First-principles data

## gaseous bis(acetylacetonato)zinc (Zn(acac)2), Zn atom (bonded to 4 O), isolated molecular species
r2SCAN+rVV10 results
bond length Zn-O: 1.93 Å